Crystal	Space group	Method	Calculated band gap [eV]
monoclinic V5Te8	C2/m	HSE06	0.00